Calculations on an adlayer of atomic B on Mo(110) (1.12 nm² cell) with rev-vdW-DF2 (remark: lies above a mixture of thinner and denser layers in rev-vdW-DF2) yield a mean energy of formation per adsorbate from BH3(g) and H2(g) at 2.7 per nm² of -1.30 eV, a mean energy of formation per adsorbate from BH3(g) and H2(g) at 8.0 per nm² of -1.42 eV, a mean energy of formation per adsorbate from BH3(g) and H2(g) at 14.3 per nm² of -1.41 eV and a mean energy of formation per adsorbate from BH3(g) and H2(g) at 16.9 per nm² of -1.39 eV.
With harmonic transition-state theory on RPBE//rev-vdW-DF2, we obtain for *SiH2OCH3 → *CH3O + *SiH2 on the Si-terminated (10-12) facet of TaSi2 (remark: the surface itself rearranges) a log10(k1/s⁻¹), forward step, T = 200 °C of 10.7, a log10(k1/s⁻¹), forward step, T = 300 °C of 11.1 and a log10(k1/s⁻¹), forward step, T = 400 °C of 11.4.